Relaxed structures from a DFT study of interstitial K in HfZrO4 (P21)

They can include metastable forms and reference structures, such as a clean host or a free molecule. Learned potentials proposed many of the starting structures, and made any amorphous part.

A periodic cell (Hf32KO128Zr32, charge +1), relaxed in r2SCAN:
193
Lattice="10.1016 -10.1551 -0.0009 -10.1016 -10.1551 0.0009 -10.097 0 -10.5312" pbc="T T T"
Hf -9.207 -14.946 -10.431
Hf -13.962 -10.195 -10.389
Hf -8.917 -10.126 -10.359
Hf -3.867 -10.136 -10.371
Hf -13.969 -15.224 -10.345
Hf -19.036 -10.098 -10.289
Hf -13.91 -5.143 -10.322
Hf -8.908 -5.064 -10.333
O -8.086 -18.136 -9.972
K -6.847 -16.103 -9.947
O -7.929 -1.886 -9.873
O -12.985 -11.944 -9.822
O -7.913 -11.932 -9.823
O -2.838 -11.924 -9.843
O -12.877 -6.887 -9.818
O -7.896 -6.879 -9.82
O -2.779 -6.846 -9.802
O -15.361 -8.843 -9.404
O -5.298 -13.969 -9.329
O -10.422 -13.851 -9.298
O -10.296 -8.861 -9.329
O -5.244 -8.868 -9.343
O -10.271 -3.78 -9.318
O -5.236 -3.792 -9.315
O -10.092 -16.437 -9.157
O -5.24 -11.411 -9.151
O -0.2 -11.404 -9.162
O -0.326 -8.875 -9.245
O -15.343 -11.407 -9.132
O -10.285 -11.382 -9.13
O -10.262 -6.324 -9.111
O -5.207 -6.339 -9.106
O -4.888 -16.324 -8.795
O -13 -14.529 -8.575
O -7.988 -14.488 -8.642
O -2.831 -14.435 -8.632
O -12.998 -9.484 -8.637
O -2.936 -9.474 -8.593
O -7.944 -9.441 -8.604
O -7.935 -4.378 -8.577
O -8.091 -19.98 -8.399
Zr -3.84 -12.658 -8.109
Zr -8.905 -7.595 -8.054
Zr -3.861 -7.606 -8.059
Zr -8.888 -2.481 -8.082
Zr -8.919 -17.899 -8.03
Zr -13.98 -12.692 -8.04
Zr -8.9 -12.655 -8.045
Zr -13.905 -7.649 -8.003
Zr -11.283 -15.238 -7.71
Zr -16.336 -10.205 -7.696
Zr -1.202 -10.153 -7.73
Zr -11.283 -10.139 -7.733
Zr -6.224 -10.132 -7.749
Zr -6.226 -5.064 -7.718
Zr -11.256 -5.028 -7.728
Zr -6.161 -15.133 -7.551
O -7.203 -17.036 -7.338
O -12.257 -11.979 -7.183
O -7.193 -11.992 -7.169
O -2.159 -11.985 -7.18
O -12.259 -6.858 -7.159
O -7.197 -6.903 -7.182
O -2.136 -6.904 -7.19
O -7.139 -1.919 -7.169
O -9.917 -13.956 -6.664
O -14.987 -8.877 -6.668
O -9.932 -8.871 -6.663
O -4.874 -8.875 -6.7
O -9.887 -3.79 -6.668
O -4.798 -13.921 -6.614
O 0.176 -8.89 -6.628
O -4.843 -3.807 -6.64
O -9.912 -16.506 -6.455
O -9.892 -11.41 -6.458
O -4.845 -11.399 -6.491
O 0.2 -11.417 -6.465
O -9.888 -6.336 -6.459
O -14.947 -11.417 -6.449
O -4.843 -6.348 -6.437
O -4.932 -16.471 -6.312
O -12.329 -9.372 -5.988
O -7.265 -9.394 -5.984
O -2.195 -9.383 -5.985
O 2.845 -9.393 -5.958
O -2.183 -4.347 -5.952
O -2.169 -14.503 -5.942
O -7.26 -14.433 -5.931
O -7.218 -4.358 -5.934
Hf -6.225 -17.796 -5.398
Hf -11.275 -12.683 -5.437
Hf -6.183 -12.657 -5.422
Hf -1.153 -12.694 -5.433
Hf -11.273 -7.588 -5.435
Hf -6.221 -7.625 -5.438
Hf -1.168 -7.601 -5.422
Hf -6.202 -2.557 -5.408
Hf -8.954 -15.233 -5.091
Hf -3.854 -15.234 -5.055
Hf -13.963 -10.156 -5.075
Hf -3.835 -10.154 -5.13
Hf 1.172 -10.151 -5.092
Hf -8.941 -10.116 -5.101
Hf -8.918 -5.056 -5.108
Hf -3.863 -5.084 -5.083
O -2.8 -11.948 -4.552
O 2.218 -11.945 -4.562
O -2.851 -6.874 -4.556
O 2.2 -6.864 -4.607
O -2.845 -1.805 -4.553
O -2.836 -17.023 -4.535
O -7.788 -11.81 -4.492
O -7.885 -6.852 -4.541
O -0.179 -13.946 -4.059
O -10.308 -8.859 -4.059
O -5.234 -8.932 -4.141
O -0.184 -8.87 -4.064
O 4.872 -8.881 -4.066
O -0.198 -3.786 -4.059
O -5.254 -13.974 -4.05
O -5.241 -3.831 -4.04
O -0.194 -16.474 -3.876
O -5.134 -11.487 -3.928
O -10.26 -11.41 -3.878
O -0.151 -11.408 -3.852
O -0.181 -6.331 -3.858
O -5.209 -16.515 -3.781
O 4.884 -11.433 -3.847
O -5.226 -6.372 -3.818
O -7.948 -9.377 -3.35
O -2.855 -9.422 -3.383
O 2.173 -9.422 -3.354
O -2.88 -19.611 -3.34
O -7.979 -14.566 -3.338
O -2.896 -14.523 -3.32
O 2.166 -14.512 -3.345
O -2.888 -4.37 -3.331
Zr -3.849 -17.766 -2.761
Zr -8.943 -12.714 -2.791
Zr -3.849 -12.71 -2.771
Zr 1.222 -12.659 -2.805
Zr -8.964 -7.569 -2.825
Zr -3.847 -7.64 -2.798
Zr 1.198 -7.589 -2.796
Zr -3.861 -2.546 -2.77
Zr -6.311 -10.381 -2.688
Zr -6.239 -15.217 -2.457
Zr -1.209 -15.21 -2.486
Zr -11.27 -10.143 -2.452
Zr -1.159 -10.114 -2.488
Zr 3.876 -10.131 -2.469
Zr -6.237 -5.092 -2.489
Zr -1.181 -5.06 -2.447
O -7.126 -12.234 -2.029
O -2.128 -17.044 -1.909
O -2.169 -11.932 -1.922
O 2.896 -11.921 -1.923
O -7.267 -6.915 -1.863
O -2.168 -6.889 -1.918
O 2.903 -6.922 -1.93
O -2.137 -1.828 -1.922
O -4.909 -9.068 -1.591
O -4.841 -14.004 -1.387
O 0.075 -13.853 -1.424
O 0.188 -8.855 -1.411
O 5.239 -8.894 -1.402
O -9.913 -8.842 -1.392
O -4.924 -3.861 -1.389
O 0.189 -3.79 -1.387
O -4.835 -16.519 -1.163
O 0.211 -16.403 -1.193
O -4.838 -11.494 -1.225
O -9.874 -11.388 -1.204
O 0.199 -11.374 -1.202
O 5.264 -11.44 -1.201
O 0.205 -6.321 -1.195
O -4.91 -6.464 -1.09
O 2.657 -14.33 -0.785
O -7.187 -9.908 -0.835
O -2.198 -14.461 -0.686
O -2.224 -9.395 -0.727
O 2.856 -9.402 -0.701
O 7.907 -9.381 -0.705
O 2.884 -4.404 -0.665
O -2.192 -4.323 -0.697
Hf -6.324 -8.163 -0.469
Hf -1.137 -17.751 -0.159
Hf -6.226 -12.716 -0.175
Hf 3.866 -12.665 -0.173
Hf -1.231 -12.581 -0.189
Hf -1.139 -7.601 -0.171
Hf 3.877 -7.602 -0.163
Hf -1.145 -2.516 -0.16

A periodic cell (Hf32KO128Zr32, charge -1), relaxed in r2SCAN with forces of up to 0.14 eV/Å left:
193
Lattice="10.1016 -10.1551 -0.0009 -10.1016 -10.1551 0.0009 -10.097 0 -10.5312" pbc="T T T"
Hf -9.189 -14.966 -10.478
Hf -13.983 -15.202 -10.361
Hf -14.005 -10.144 -10.377
Hf -8.929 -10.127 -10.365
Hf -3.87 -10.128 -10.379
Hf -19.005 -10.135 -10.295
Hf -13.92 -5.131 -10.332
Hf -8.92 -5.057 -10.338
O -8.123 -18.191 -10.04
K -6.86 -16.155 -9.899
O -2.846 -11.921 -9.854
O -7.996 -1.992 -9.859
O -12.992 -11.946 -9.826
O -7.916 -11.912 -9.825
O -12.892 -6.884 -9.84
O -7.908 -6.889 -9.829
O -2.781 -6.838 -9.805
O -15.379 -8.839 -9.372
O -10.409 -13.872 -9.331
O -5.296 -13.944 -9.33
O -10.289 -8.86 -9.332
O -5.249 -8.856 -9.344
O -10.295 -3.791 -9.318
O -5.262 -3.779 -9.33
O -5.242 -11.392 -9.161
O -0.212 -11.41 -9.164
O -0.34 -8.884 -9.242
O -10.068 -16.447 -9.137
O -15.352 -11.412 -9.148
O -10.296 -11.388 -9.148
O -10.275 -6.33 -9.115
O -5.216 -6.331 -9.114
O -4.868 -16.283 -8.789
O -13.008 -14.531 -8.585
O -7.981 -14.486 -8.63
O -2.833 -14.427 -8.638
O -12.993 -9.464 -8.639
O -2.944 -9.471 -8.598
O -7.949 -9.446 -8.596
O -7.971 -4.43 -8.555
O -8.115 -19.998 -8.386
Zr -8.924 -17.925 -8.054
Zr -13.995 -12.691 -8.065
Zr -8.907 -12.665 -8.07
Zr -3.85 -12.651 -8.114
Zr -8.914 -7.593 -8.06
Zr -3.864 -7.597 -8.073
Zr -8.907 -2.506 -8.067
Zr -13.928 -7.645 -8.017
Zr -11.281 -15.254 -7.731
Zr -16.327 -10.173 -7.739
Zr -1.209 -10.155 -7.735
Zr -11.295 -10.142 -7.749
Zr -6.228 -10.131 -7.745
Zr -6.239 -5.06 -7.724
Zr -11.273 -5.043 -7.727
Zr -6.167 -15.115 -7.557
O -7.203 -17.054 -7.361
O -12.281 -11.98 -7.193
O -7.188 -12.001 -7.202
O -2.161 -11.994 -7.188
O -12.259 -6.87 -7.163
O -7.188 -6.931 -7.188
O -2.136 -6.918 -7.203
O -7.146 -1.933 -7.194
O -9.928 -13.969 -6.683
O -14.982 -8.87 -6.66
O -9.935 -8.883 -6.679
O -4.875 -8.868 -6.695
O -9.906 -3.807 -6.655
O -4.857 -3.801 -6.65
O -4.805 -13.909 -6.611
O 0.167 -8.892 -6.633
O -9.922 -16.514 -6.451
O -14.964 -11.404 -6.474
O -9.927 -11.438 -6.506
O -4.844 -11.39 -6.512
O 0.189 -11.421 -6.465
O -9.877 -6.351 -6.459
O -4.834 -6.338 -6.453
O -4.941 -16.467 -6.314
O -12.325 -9.389 -5.986
O -2.205 -9.392 -5.988
O 2.843 -9.392 -5.971
O -2.195 -4.361 -5.967
O -7.25 -14.474 -5.925
O -2.184 -14.502 -5.946
O -7.251 -9.437 -5.947
O -7.225 -4.383 -5.929
Hf -11.297 -12.699 -5.452
Hf -6.238 -17.79 -5.411
Hf -1.168 -12.695 -5.431
Hf -6.2 -12.643 -5.417
Hf -11.252 -7.594 -5.415
Hf -6.195 -7.623 -5.446
Hf -1.183 -7.605 -5.423
Hf -6.218 -2.55 -5.428
Hf -8.965 -15.23 -5.097
Hf -13.975 -10.151 -5.091
Hf -8.974 -10.185 -5.144
Hf -3.862 -10.15 -5.12
Hf 1.168 -10.143 -5.102
Hf -8.931 -5.088 -5.072
Hf -3.878 -5.066 -5.083
Hf -3.864 -15.229 -5.047
O -7.937 -12.011 -4.625
O -2.832 -11.947 -4.566
O 2.207 -11.93 -4.582
O -2.862 -6.862 -4.567
O 2.182 -6.878 -4.619
O -2.88 -1.821 -4.58
O -2.833 -17.018 -4.539
O -7.861 -6.932 -4.521
O -5.266 -13.957 -4.05
O -0.186 -13.952 -4.07
O -10.319 -8.89 -4.082
O -5.214 -8.886 -4.117
O -0.189 -8.868 -4.07
O 4.859 -8.868 -4.072
O -5.235 -3.794 -4.055
O -0.223 -3.809 -4.069
O -5.201 -11.434 -3.95
O -0.158 -16.496 -3.871
O -10.339 -11.439 -3.917
O -0.166 -11.406 -3.867
O 4.865 -11.41 -3.865
O -0.194 -6.34 -3.861
O -5.221 -16.501 -3.787
O -5.249 -6.335 -3.827
O 2.173 -14.464 -3.368
O -2.855 -9.416 -3.387
O 2.165 -9.422 -3.359
O -2.899 -19.62 -3.346
O -8.009 -14.609 -3.327
O -2.903 -14.521 -3.321
O -8.109 -9.71 -3.337
O -2.898 -4.367 -3.331
Zr -3.866 -17.76 -2.773
Zr -8.941 -12.696 -2.828
Zr -3.889 -12.683 -2.791
Zr 1.208 -12.647 -2.82
Zr -8.756 -7.774 -2.798
Zr -3.869 -7.615 -2.805
Zr 1.188 -7.587 -2.803
Zr -3.868 -2.525 -2.788
Zr -1.196 -15.262 -2.513
Zr -6.295 -10.255 -2.548
Zr -11.264 -10.14 -2.475
Zr -1.175 -10.116 -2.482
Zr 3.868 -10.121 -2.475
Zr -1.185 -5.059 -2.452
Zr -6.249 -5.039 -2.458
Zr -6.255 -15.204 -2.45
O -7.142 -12.263 -2.056
O -2.167 -11.945 -1.951
O -2.162 -17.066 -1.915
O 2.893 -11.911 -1.938
O -2.168 -6.901 -1.928
O 2.9 -6.934 -1.938
O -2.145 -1.831 -1.932
O -7.402 -6.614 -1.736
O 0.078 -13.873 -1.454
O -4.748 -9.031 -1.469
O -4.861 -13.985 -1.391
O -9.915 -8.874 -1.384
O 0.2 -8.857 -1.417
O 5.229 -8.878 -1.404
O -4.911 -3.818 -1.38
O 0.183 -3.791 -1.398
O -4.804 -11.487 -1.25
O -4.846 -16.507 -1.166
O 0.121 -16.404 -1.151
O -9.877 -11.398 -1.223
O 0.2 -11.384 -1.212
O 5.261 -11.413 -1.219
O 0.199 -6.323 -1.197
O -4.931 -6.424 -1.133
O -2.214 -14.455 -0.696
O 2.678 -14.276 -0.746
O -2.168 -9.435 -0.697
O 2.856 -9.406 -0.697
O 7.897 -9.391 -0.718
O 2.88 -4.417 -0.658
O -2.193 -4.326 -0.699
O -7.029 -10.128 -0.585
Hf -6.397 -8.115 -0.634
Hf -1.139 -17.764 -0.168
Hf -6.256 -12.656 -0.207
Hf -1.258 -12.596 -0.21
Hf 3.866 -12.636 -0.171
Hf -1.151 -7.613 -0.177
Hf 3.87 -7.594 -0.167
Hf -1.143 -2.515 -0.172

A periodic cell (Hf32KO128Zr32, charge -3, atomic moments summing to 1.6 μB), relaxed in r2SCAN with forces of up to 0.10 eV/Å left:
193
Lattice="10.1016 -10.1551 -0.0009 -10.1016 -10.1551 0.0009 -10.097 0 -10.5312" pbc="T T T"
Hf -18.994 -10.183 -10.36
Hf -8.932 -10.169 -10.355
Hf -13.973 -10.087 -10.363
Hf -8.884 -5.112 -10.353
Hf -13.947 -5.044 -10.357
Hf -14.015 -15.228 -10.274
Hf -8.893 -15.211 -10.335
Hf -3.9 -10.28 -10.331
O -2.978 -12.306 -10.04
O -7.946 -12.002 -9.866
O -12.924 -11.817 -9.859
O -8.024 -7.013 -9.936
O -12.961 -6.91 -9.871
O -7.876 -16.982 -9.808
O -2.864 -6.774 -9.8
O -7.866 -1.813 -9.822
O -10.033 -18.884 -9.578
O -5.615 -6.214 -9.552
O -10.212 -13.937 -9.35
O -5.244 -13.935 -9.311
O -15.301 -13.843 -9.309
O -10.299 -8.89 -9.344
O -15.35 -8.829 -9.327
O -5.122 -8.839 -9.335
O -10.284 -3.826 -9.334
O -5.378 -11.427 -9.214
O -10.327 -16.49 -9.111
O -5.228 -16.465 -9.143
O -10.274 -11.413 -9.085
O -0.169 -11.437 -9.104
O -15.315 -11.345 -9.141
O -10.307 -6.338 -9.14
O -12.786 -14.211 -8.736
O -7.937 -4.416 -8.659
O -7.901 -19.623 -8.595
O -2.949 -14.669 -8.576
O -7.906 -14.516 -8.596
O -7.91 -9.493 -8.618
O -12.997 -9.413 -8.599
O -3.105 -10.544 -8.385
K -1.967 -8.466 -8.396
Zr -8.894 -17.807 -8.077
Zr -8.89 -12.67 -8.065
Zr -13.947 -12.603 -8.071
Zr -3.841 -12.641 -8.137
Zr -13.947 -7.561 -8.084
Zr -8.88 -7.612 -8.097
Zr -4.29 -7.138 -8.072
Zr -8.835 -2.613 -8.072
Zr -6.079 -5.072 -7.753
Zr -11.321 -15.175 -7.722
Zr -6.19 -15.193 -7.738
Zr -16.301 -10.119 -7.723
Zr -11.277 -10.117 -7.738
Zr -6.163 -10.098 -7.733
Zr -11.281 -5.041 -7.718
Zr -1.24 -10.652 -7.372
O -1.966 -12.601 -7.263
O -7.129 -7.023 -7.252
O -7.186 -17.053 -7.207
O -7.176 -11.986 -7.196
O -12.249 -11.906 -7.154
O -12.216 -6.946 -7.216
O -7.142 -1.828 -7.206
O -2.346 -6.617 -7.032
O -9.894 -13.967 -6.676
O -4.815 -13.928 -6.652
O 0.126 -8.969 -6.716
O -9.895 -8.892 -6.692
O -14.954 -8.839 -6.67
O -4.883 -8.814 -6.629
O -9.86 -3.88 -6.636
O -4.744 -3.723 -6.638
O -9.91 -16.54 -6.483
O -4.833 -16.472 -6.495
O -9.877 -11.421 -6.455
O -4.846 -11.399 -6.47
O -9.845 -6.369 -6.489
O 0.364 -11.595 -6.403
O -14.939 -11.356 -6.448
O -4.993 -6.263 -6.224
O -7.223 -14.491 -5.966
O -7.237 -9.454 -5.958
O 2.842 -9.383 -5.97
O -2.27 -9.325 -5.967
O -7.23 -4.284 -5.956
O -2.105 -14.711 -5.851
O -12.283 -9.392 -5.944
O -2.17 -4.231 -5.937
Hf -6.216 -17.744 -5.462
Hf -11.256 -7.58 -5.455
Hf -6.194 -2.539 -5.452
Hf -1.175 -12.808 -5.362
Hf -11.255 -12.654 -5.431
Hf -6.206 -12.673 -5.449
Hf -6.244 -7.639 -5.387
Hf -1.192 -7.586 -5.429
Hf -8.916 -15.228 -5.121
Hf -3.884 -15.229 -5.103
Hf 1.194 -10.159 -5.091
Hf -13.954 -10.124 -5.091
Hf -8.919 -10.147 -5.115
Hf -3.915 -10.106 -5.1
Hf -8.886 -5.061 -5.126
Hf -3.823 -5.047 -5.087
O -2.874 -17.07 -4.576
O -7.889 -11.96 -4.566
O -2.879 -11.976 -4.618
O -7.9 -6.856 -4.578
O 2.192 -6.875 -4.593
O 2.27 -11.902 -4.527
O -2.822 -6.849 -4.494
O -2.807 -1.746 -4.539
O -5.248 -13.943 -4.058
O -10.282 -8.874 -4.121
O -0.204 -8.869 -4.08
O 4.857 -8.87 -4.088
O -5.214 -3.797 -4.059
O -0.169 -3.784 -4.077
O -0.139 -13.97 -4.019
O -5.249 -8.868 -4.024
O -5.26 -16.482 -3.93
O -0.185 -16.49 -3.881
O -5.244 -11.401 -3.867
O 4.909 -11.416 -3.862
O -0.176 -6.329 -3.893
O -10.252 -11.4 -3.845
O -0.158 -11.419 -3.837
O -5.199 -6.346 -3.758
O -7.942 -14.532 -3.364
O -2.886 -14.492 -3.357
O -7.929 -9.42 -3.36
O 2.154 -9.424 -3.356
O -2.894 -19.604 -3.289
O 2.192 -14.511 -3.342
O -2.901 -9.467 -3.342
O -2.864 -4.335 -3.327
Zr -3.89 -17.738 -2.823
Zr -8.889 -12.688 -2.802
Zr -3.871 -12.661 -2.806
Zr 1.195 -12.684 -2.776
Zr -8.918 -7.594 -2.83
Zr -3.842 -7.594 -2.756
Zr 1.173 -7.593 -2.82
Zr -3.851 -2.516 -2.793
Zr -6.204 -15.201 -2.472
Zr -1.18 -15.188 -2.477
Zr -11.289 -10.166 -2.492
Zr 3.862 -10.161 -2.501
Zr -6.232 -10.121 -2.457
Zr -1.181 -10.149 -2.457
Zr -6.208 -5.061 -2.468
Zr -1.157 -5.061 -2.476
O -2.129 -17.057 -1.97
O 2.902 -6.9 -1.968
O -2.156 -11.984 -1.94
O 2.909 -12.002 -1.927
O -7.21 -11.943 -1.92
O -7.211 -6.9 -1.924
O -2.124 -6.903 -1.929
O -2.124 -1.827 -1.931
O 5.203 -8.893 -1.452
O -10.006 -8.847 -1.531
O 0.192 -13.953 -1.404
O -4.891 -13.916 -1.412
O -4.882 -8.858 -1.388
O 0.192 -8.879 -1.414
O -4.85 -3.797 -1.397
O 0.193 -3.788 -1.411
O -4.781 -16.481 -1.35
O 0.245 -16.461 -1.23
O -9.894 -11.401 -1.198
O -4.849 -11.381 -1.204
O 0.167 -11.425 -1.173
O 5.25 -11.42 -1.231
O -4.843 -6.329 -1.169
O 0.212 -6.332 -1.25
O -2.205 -14.483 -0.744
O 2.866 -14.501 -0.69
O 2.845 -9.492 -0.726
O -7.272 -9.373 -0.711
O -2.204 -9.369 -0.724
O -2.13 -4.424 -0.703
O 2.842 -4.304 -0.742
O 7.875 -9.384 -0.5
Hf -1.123 -17.683 -0.295
Hf 3.878 -7.651 -0.274
Hf -6.193 -12.678 -0.175
Hf 3.862 -12.692 -0.173
Hf -6.226 -7.571 -0.162
Hf -1.146 -7.589 -0.173
Hf -1.134 -2.573 -0.17
Hf -1.221 -12.736 -0.131

A periodic cell (Hf32KO128Zr32, charge -2, atomic moments summing to 0.8 μB), relaxed in r2SCAN with forces of up to 0.11 eV/Å left:
193
Lattice="10.1016 -10.1551 -0.0009 -10.1016 -10.1551 0.0009 -10.097 0 -10.5312" pbc="T T T"
Hf -18.978 -10.192 -10.366
Hf -8.888 -5.137 -10.375
Hf -14.015 -15.226 -10.292
Hf -8.89 -15.223 -10.332
Hf -3.907 -10.254 -10.35
Hf -8.925 -10.178 -10.35
Hf -13.971 -10.105 -10.349
Hf -13.946 -5.036 -10.334
O -2.97 -12.312 -10.03
O -7.936 -12.012 -9.856
O -8.021 -7.032 -9.936
O -7.892 -17.012 -9.809
O -12.922 -11.837 -9.841
O -12.941 -6.882 -9.836
O -2.892 -6.778 -9.8
O -7.87 -1.827 -9.813
O -5.628 -6.19 -9.556
O -10.122 -18.999 -9.501
O -10.22 -13.96 -9.342
O -5.239 -13.935 -9.297
O -15.298 -13.847 -9.307
O -10.295 -8.908 -9.335
O -15.342 -8.833 -9.317
O -5.141 -8.838 -9.328
O -10.282 -3.853 -9.345
O -5.354 -11.42 -9.201
O -10.343 -16.533 -9.1
O -5.223 -16.466 -9.126
O -0.157 -11.496 -9.095
O -15.323 -11.353 -9.126
O -10.274 -11.434 -9.078
O -10.291 -6.363 -9.133
O -12.814 -14.252 -8.708
O -7.948 -4.44 -8.662
O -7.899 -19.62 -8.606
O -2.902 -14.594 -8.562
O -7.908 -14.533 -8.591
O -7.915 -9.512 -8.606
O -12.991 -9.415 -8.593
O -3.035 -10.49 -8.457
K -2.016 -8.365 -8.328
Zr -8.893 -17.814 -8.07
Zr -8.88 -12.681 -8.057
Zr -13.944 -12.613 -8.061
Zr -3.838 -12.607 -8.133
Zr -13.948 -7.574 -8.071
Zr -8.866 -7.633 -8.092
Zr -4.351 -7.122 -8.062
Zr -8.798 -2.686 -8.057
Zr -11.316 -15.174 -7.705
Zr -6.187 -15.189 -7.725
Zr -16.304 -10.12 -7.715
Zr -11.271 -10.126 -7.727
Zr -6.163 -10.093 -7.72
Zr -11.265 -5.086 -7.732
Zr -6.087 -5.063 -7.746
Zr -1.151 -10.604 -7.551
O -7.108 -7.053 -7.259
O -7.197 -17.05 -7.194
O -7.165 -11.992 -7.191
O -12.217 -6.946 -7.196
O -7.199 -1.799 -7.172
O -2.037 -12.383 -7.118
O -12.249 -11.905 -7.143
O -2.405 -6.564 -6.983
O -9.886 -13.973 -6.668
O -4.809 -13.922 -6.65
O 0.142 -8.976 -6.731
O -9.892 -8.897 -6.674
O -14.959 -8.845 -6.662
O -4.857 -8.812 -6.616
O -9.894 -3.866 -6.647
O -4.752 -3.728 -6.632
O -9.934 -16.556 -6.471
O -4.833 -16.475 -6.488
O -4.831 -11.386 -6.472
O -9.839 -6.373 -6.479
O -14.958 -11.365 -6.443
O -9.869 -11.425 -6.45
O 0.194 -11.554 -6.322
O -5.023 -6.254 -6.202
O -7.218 -14.49 -5.958
O -2.205 -9.419 -5.988
O 2.834 -9.383 -5.965
O -7.262 -4.266 -5.974
O -2.115 -14.671 -5.874
O -7.227 -9.466 -5.949
O -12.285 -9.393 -5.939
O -2.167 -4.212 -5.932
Hf -6.218 -17.751 -5.453
Hf -11.249 -12.654 -5.419
Hf -6.195 -12.673 -5.447
Hf -6.238 -7.651 -5.365
Hf -11.246 -7.596 -5.438
Hf -1.19 -7.612 -5.405
Hf -6.189 -2.548 -5.436
Hf -1.192 -12.852 -5.295
Hf -8.913 -15.239 -5.118
Hf -3.882 -15.232 -5.101
Hf -8.913 -10.156 -5.101
Hf 1.198 -10.171 -5.074
Hf -13.953 -10.136 -5.086
Hf -3.891 -10.105 -5.1
Hf -8.88 -5.078 -5.114
Hf -3.804 -5.07 -5.096
O -2.857 -17.05 -4.564
O -7.879 -11.963 -4.557
O -2.837 -11.933 -4.581
O -7.897 -6.859 -4.57
O 2.193 -6.885 -4.584
O 2.251 -11.922 -4.528
O -2.818 -6.876 -4.481
O -2.809 -1.751 -4.534
O -5.232 -13.947 -4.053
O -10.282 -8.89 -4.094
O -0.193 -8.892 -4.081
O 4.861 -8.877 -4.079
O -5.21 -3.812 -4.063
O -0.166 -3.801 -4.076
O -0.122 -14.007 -4.013
O -5.239 -8.882 -4.013
O -5.251 -16.488 -3.926
O -0.178 -16.511 -3.865
O -5.225 -11.407 -3.866
O 4.901 -11.427 -3.859
O -0.178 -6.354 -3.888
O -10.246 -11.413 -3.833
O -0.154 -11.45 -3.791
O -5.194 -6.361 -3.741
O -7.935 -14.54 -3.364
O -2.846 -14.46 -3.376
O -7.919 -9.419 -3.354
O -2.888 -19.608 -3.292
O 2.206 -14.523 -3.338
O -2.879 -9.455 -3.342
O 2.158 -9.441 -3.346
O -2.866 -4.353 -3.327
Zr -3.884 -17.747 -2.822
Zr -8.886 -12.704 -2.797
Zr -3.867 -12.662 -2.792
Zr 1.211 -12.702 -2.758
Zr -8.91 -7.604 -2.812
Zr 1.18 -7.613 -2.81
Zr -3.854 -2.532 -2.797
Zr -3.844 -7.606 -2.737
Zr -6.201 -15.212 -2.472
Zr -1.179 -15.208 -2.455
Zr -11.286 -10.173 -2.475
Zr 3.87 -10.166 -2.488
Zr -6.224 -10.129 -2.456
Zr -6.197 -5.072 -2.459
Zr -1.162 -5.085 -2.484
Zr -1.181 -10.168 -2.444
O 2.903 -6.905 -1.965
O -2.126 -17.071 -1.95
O -2.162 -11.989 -1.911
O 2.916 -12.007 -1.919
O -7.211 -11.945 -1.913
O -7.205 -6.905 -1.911
O -2.126 -6.916 -1.913
O -2.128 -1.839 -1.935
O -9.978 -8.866 -1.488
O -4.776 -16.487 -1.352
O 0.194 -13.971 -1.395
O -4.884 -13.924 -1.41
O -4.883 -8.869 -1.375
O 0.191 -8.898 -1.41
O 5.214 -8.898 -1.439
O -4.848 -3.804 -1.386
O 0.191 -3.815 -1.421
O 0.24 -16.482 -1.211
O -9.9 -11.422 -1.181
O -4.846 -11.393 -1.196
O 5.254 -11.427 -1.228
O 0.208 -6.355 -1.245
O 0.171 -11.442 -1.149
O -4.835 -6.333 -1.145
O -2.201 -14.492 -0.736
O 2.863 -14.503 -0.681
O 2.851 -9.498 -0.72
O -7.267 -9.382 -0.707
O -2.209 -9.377 -0.71
O -2.138 -4.434 -0.711
O 2.84 -4.309 -0.739
O 7.874 -9.389 -0.537
Hf -1.129 -17.715 -0.275
Hf 3.883 -7.648 -0.266
Hf -6.194 -12.686 -0.17
Hf 3.871 -12.696 -0.162
Hf -6.219 -7.578 -0.152
Hf -1.15 -7.608 -0.164
Hf -1.149 -2.615 -0.194
Hf -1.204 -12.732 -0.12
